DFT-HSE06 gives wurtzite GaN with 8.33% Yb on the cation sublattice (stress-free, one quasi-random Ga44Yb4N48 cell, single domain) (remark: the same calculation in r2SCAN+rVV10 missed its lab check) a piezoelectric constant d33 of 4.4 pm/V, a piezoelectric constant d31 of -2.0 pm/V, a piezoelectric constant d15 of -3.1 pm/V and a piezoelectric constant d33,f of a clamped film (along c) of 3.13 pm/V.
non-spin-polarized r2SCAN+rVV10//rev-vdW-DF2 in VASP predicts that the reaction C2* → 2 C* on CoAl(110) (remark: the same calculation in rev-vdW-DF2 missed its lab check; these minima needn't be the lowest) has a forward barrier from the local minimum just before the transition state of 0.769 eV and a reverse barrier from the local minimum just after the transition state of 0.556 eV.
r2SCAN-D4//ωB97X-D3(BJ) predicts that gaseous Ta(O)H (name: hydridooxotantalum) (remark: not checked against measurements; a ground state's spin is unsure) has a vertical ionization energy of 7.95 eV, an adiabatic ionization energy of 7.84 eV, a vertical electron affinity of 1.15 eV and an adiabatic electron affinity of 1.19 eV.
r2SCAN on PBEsol geometries predicts that W on Cu's site at the 1/2⟨110⟩ edge dislocation in Cu (space group Fm-3m) (Burgers vector 1/2⟨110⟩, line along ⟨112⟩, glide plane (111), one defect per 8.7 Å of line) (remark: this method missed its lab check) has a binding energy to the dislocation (positive if they attract) of 0.18 eV.
r2SCAN ΔSCF on r2SCAN+rVV10 geometries gives a C atom (in C3H9Si; bonded to 3 H and Si; one of 3 alike) of reacted SiHMe3 (split into C3H9Si (on O) and H (on O)) on Ir(111)-(2×2) with 0.25 ML of O in fcc sites (coverage 0.98 per nm²) (remark: its lab check passed, but had no case like this; other products may be lower) a core-level C 1s binding energy (from the Fermi level, calibrated to one measured line) of 283.51 eV.
HISS + transition-state theory with a kT/h prefactor gives a regular Si-O bond near the interface of SiO2 on Si0.5Ge0.5(001) strained to Si (0.6 Å into the Si0.5Ge0.5 from interface 1, total charge 0, reaction: Si-O + H2 → Si-H + H-O) (remark: one path at one site in one model; not checked against measurements) a log10 of the zero-point-corrected reverse rate per second (at 125 °C) of 3.9 and a log10 of the zero-point-corrected reverse rate per second (at 400 °C) of 7.8.
RPBE//rev-vdW-DF2 gives the reaction SiI* + H* → HI* + Si* on Si-terminated ZrSi2(021) (axes c < a < b) (remark: not checked against measurements) a reaction energy (each species adsorbed separately) of 1.57 eV.
DFT-r2SCAN predicts that the 12 non-hydroxyl O atoms (those within 4 Å of the defect) at interstitial H (charge +1; as a hydroxyl; nearest metals In at 2.5 Å, In at 2.7 Å, Zn at 2.7 Å, In at 2.9 Å and In at 3.1 Å) in amorphous indium gallium zinc oxide with an atomic ratio of In:Ga:Zn = 10:1:1 (remark: not checked against measurements; a learned potential made the glass; without the cell's charged background, about 0.2 eV higher per unit of positive charge) has a mean initial-state O 1s binding-energy shift (relative to the same atoms without the defect) of 0.15 eV.
r2SCAN ΔSCF predicts that Mg on Al's site next to a vacancy of O in α-Al2O3 (space group R-3c) (charge -1, atom: Al with 5 O at 1.88 to 2.08 Å, 1.7 Å from the defect) (remark: such values missed their lab check, which had only other elements) has a core-level Al 2p binding-energy shift (relative to the perfect crystal) of -1.11 eV, an initial-state part of the Al 2p shift (relative to the perfect crystal) of -0.51 eV and a final-state (screening) part of the Al 2p shift (relative to the perfect crystal) of -0.60 eV.
DFT-HSE06 gives interstitial N in zinc-blende GaAs (space group F-43m) (in the lowest form on its migration path) (remark: the same calculation in r2SCAN missed its lab check) a relaxation volume (charge 0) of 11.0 Å³.
r2SCAN+rVV10//rev-vdW-DF2 predicts that CH3CCH adsorbate on NiSi2(111), Si-terminated (remark: the same calculation in rev-vdW-DF2 missed its lab check) has an adsorption energy (negative if bound) of -2.00 eV and a formation energy (against CH4(g) and H2(g)) of 3.30 eV.
r2SCAN on r2SCAN+rVV10 geometries predicts that a surface Si atom (bonded to 3 Co and 3 Si, and to N of the adsorbate; 0.1 Å below the adsorbate-free surface's top heavy atom) beside intact adsorbed MeNH2 on pristine CoSi2(111) terminated by a complete Si–Co–Si triple layer (coverage 0.91 per nm²) has a Bader charge of Si (ground state) of 0.88 e and a Bader charge of Si (with the core hole, counting its charge) of 0.01 e.
DFT (LDA) gives Dy-substituted polar orthorhombic Hf0.5Zr0.5O2 with Dy on 6.25% of cation sites and 1.56% of the O sites vacant to compensate it (stress-free, one quasi-random Hf15Zr15Dy2O63 cell, single domain, axis 1 the long one and 3 along the polarization as counted from fluorite) (remark: not checked against measurements) an elastic constant C11 of 394 GPa, an elastic constant C22 of 388 GPa, an elastic constant C33 of 377 GPa, an elastic constant C23 of 133 GPa, an elastic constant C13 of 133 GPa and an elastic constant C12 of 166 GPa.
HSE06-D3//r2SCAN+rVV10 predicts that 3-hexyne adsorbed on Si(100)-(2×1), with one OH and one H on each dimer, and every OH on the same side of the row (coverage 0.85 per nm², intact) (remark: not checked against measurements; at best metastable, as a reacted form is lower in r2SCAN+rVV10) has an adsorption energy (negative if bound) of -0.67 eV.
ωB97X-D3(BJ) gives the gas-phase ligand exchange TiCpCl3 + Si2H6 → TiHCpCl2 + SiH3SiH2Cl a reaction entropy at 298 K and 1 bar of 7.1 J/(mol K) and a zero-point contribution to the reaction enthalpy of -0.2 kJ/mol.
B2GP-PLYP-D3(BJ)//ωB97X-D3(BJ) gives the gas-phase electron-impact dissociative ionization e + TiCl2(NH2) → TiCl(NH2)⁺ + Cl + 2e (remark: not checked against measurements) a thermochemical threshold energy at 0 K of 12.00 eV.
r2SCAN+rVV10 predicts that NaCl-type Al0.75Sc0.25N with zinc substituting for 2.08% of the cations and oxygen for 2.08% of the anions (stress-free, one quasi-random Al35Sc12ZnN47O cell) has a volume per cation site of 18.19 Å³.
r2SCAN+rVV10 gives a free-standing (011) film of 8 cation layers cut from polar orthorhombic (Pca21) Hf0.5Zr0.5O2 (polar axis c, Hf and Zr in alternate planes, with 2 × (O replaced by 2 F) on each face per 37 Å² cell) (remark: not checked against measurements; the k-mesh can miss a band edge) an ionisation energy (polarization's positive face) of 8.19 eV, an ionisation energy (polarization's negative face) of 9.86 eV, an electron affinity (polarization's positive face) of 4.81 eV, an electron affinity (polarization's negative face) of 6.47 eV and a calculated band gap (counting any surface states) of 3.39 eV.
LC-ωPBE-D3(BJ)/SMD//B3LYP-D4 with no outer waters predicts that the aqueous conversion of [Cu(HO2)2(H2O)3] (square pyramidal, doublet, ligand bound by 2 O, protonated at O ×2) to [Cu(HO2)2(H2O)4] (octahedral, doublet, ligand bound by 2 O, protonated at O ×2) (balanced by liquid water; ligand, in any protonation state: peroxide) (remark: not checked against measurements) has a standard Gibbs energy change at 25 °C of 16.6 kJ/mol.
PBEsol + non-self-consistent spin-orbit coupling on rescaled r2SCAN geometries predicts that an isolated [100] wire in vacuum, 0.8 nm in diameter, of molybdenum silicide (MoSi2) (space group I4/mmm, No. 139) (12 atoms per repeat, as Mo4Si8) has a density of states at the Fermi level of 0.739 states/(eV atom).
ωB97M-V//ωB97X-D3(BJ) gives the dissociation of an isolated ReF4 molecule into ReF3 and F⁻ upon capture of a free electron (remark: not checked against measurements) a thermochemical threshold energy at 0 K of 1.23 eV.
r2SCAN+rVV10//rev-vdW-DF2 predicts that the reaction cyclo[CH2CH2CHCHCH]* → CpH* + H* on Ni/Si-terminated NiSi(111) (remark: the same calculation in rev-vdW-DF2 missed its lab check) has an activation barrier from the adsorbed reactant of 1.33 eV.
ωB97M(2)//PBE0-D3(BJ) predicts that the gas-phase reaction cyclo[CH2CH2CH2CH2CH2] → cyclo[CH2CH2CH2CH2CH] + H has a reaction enthalpy at 298 K of 403.4 kJ/mol.
rev-vdW-DF2 predicts that the H-transfer step from adsorbed MoHO2Br to the Mo(110) surface, MoHO2Br* → MoO2Br* + H* has a Mo-H distance in the transition state (breaking bond) of 2.96 Å, a magnitude of the transition state's imaginary frequency (rigid slab) of 681 cm-1, a net Bader charge on the adsorbate in the transition state of -2.32 e and a zero-point correction to the forward barrier of -0.05 eV.
ωB97M-V//ωB97X-D3(BJ) gives the gas-phase dissociative ionization e⁻ + Ge2 → Ge⁺ + Ge + 2 e⁻ (parent molecule: digermanium) (remark: not checked against measurements; an atom's spin-orbit lowering may be too small) a thermochemical threshold energy at 0 K of 10.25 eV.
r2SCAN+rVV10 predicts that the reaction O-H* + Ru(EtCp)2 → O-Ru(EtCp)* + EtCpH (Ru(EtCp)2 = bis(ethylcyclopentadienyl)ruthenium) at a full inhibitor layer of butyltrihydroxysilane (bound by Si(nBu)(OH)3 → SiC4H11O3* + H*; 2.8 per nm²), less one molecule per cell, on methylated amorphous SiO2 with 2.8 × 10¹⁴ Si-CH3/cm² and 1.4 × 10¹⁴ OH/cm² (SiOCH model) (1.45 nm² cell) (remark: one patch of a glass that a learned potential made; the slab may have a lower form) has a reacting H-C distance at the transition state of 1.46 Å, a reacting Ru-O distance at the transition state of 2.21 Å, a reacting O-H distance at the transition state of 1.21 Å, a reacting Ru-C distance at the transition state (shortest of 5) of 2.35 Å and a reacting Ru-C distance at the transition state (longest of 5) of 3.65 Å.
DFT-HSE06 predicts that a H atom occupying an As lattice site in indium aluminum arsenide (In3AlAs4) (space group P-43m, No. 215) (an ordered alloy) (remark: spin-orbit coupling matters here, and is left out) has a transition level above valence band (+2/0) of 0.49 eV and a transition level below conduction band (+2/0) of 0.55 eV.
RPBE-D3//r2SCAN+rVV10 gives iPrOH adsorbed on chlorinated monoclinic HfO2(-111), with 2.3 terminal Cl and 6.9 bridging Cl per nm² (coverage 0.76 per nm², intact) (remark: not checked against measurements) an adsorption energy (negative if bound) of -0.38 eV.
DFT-PBEsol predicts that intergranular self-diffusion of titanium along the (10-11)[1-210] symmetrical tilt boundary in its hcp phase (remark: the same calculation in r2SCAN missed its lab check) has a migration barrier of the Ti vacancy (along [1-210]) of 0.29 eV, a migration barrier of the Ti self-interstitial (along [1-210]) of 0.22 eV and a migration barrier of the Ti self-interstitial (along [10-1-2]) of 0.66 eV.
harmonic transition-state theory on rev-vdW-DF2 predicts that scission of SiHCl* into SiCl* and H* on Si-terminated MnP-type RhSi(011) (cell axes ordered b < a < c) (remark: this method missed its lab check on barriers) has a log10 of the forward rate constant in s⁻¹ (200 °C) of 8.4, a log10 of the forward rate constant in s⁻¹ (300 °C) of 9.2, a log10 of the forward rate constant in s⁻¹ (400 °C) of 9.8 and a log10 of the backward rate constant in s⁻¹ (300 °C, per site at unit coverages) of 9.6.
DFT-PBEsol predicts that ZnO (wurtzite), Li content 8.33% and Ga content 8.33% of cation sites (stress-free, one quasi-random Zn40Li4Ga4O48 cell) (remark: not checked against measurements) has an electromechanical coupling kt² of 7.4 %.
r2SCAN+rVV10 gives a free-standing (101) slab of polar orthorhombic (Pca21) ZrO2 with 12 cation layers (polar axis c, 1×2 cell, with 1 × (O²⁻ added on the positive face and O²⁻ taken off on the negative face) per 74 Å² cell) (remark: the same calculation in HSE06 missed its lab check; the k-mesh can miss a band edge) an ionisation energy (from the bulk band edge, polarization's positive face) of 6.91 eV and an ionisation energy (from the bulk band edge, polarization's negative face) of 6.32 eV.